Simulation summary

compound; theory; r_max(C–N) [Å]
gaseous CH3N(CH3)CH2C(CH3)O; PBE0-D3(BJ); 1.45